First-principles data

Co6GeSi [P4/mmm], (112) surface | r2SCAN | workfunction 4.89 eV